First-principles data

Compound	System	Theory	Germanium-oxygen distance in the transition-state geometry, for the bond that forms [Å]	Germanium-hydrogen distance in the transition-state geometry, for the bond that forms [Å]	r(O-H) at the TS, bond broken [Å]	Ge-Ge distance at the transition state, a bond that the reaction breaks [Å]	ω_imag at the TS, lower bound on its absolute value [cm^-1]
H-terminated Ge(111) with one H per top-layer Ge atom	etch step (*Ge)3GeBr + H2O(g) → (*Ge)2GeBr(OH) + *GeH (H2O breaking the Ge-Ge back bond), cell area 1.25 nm²	r2SCAN+rVV10	1.90	1.70	1.27	3.35	861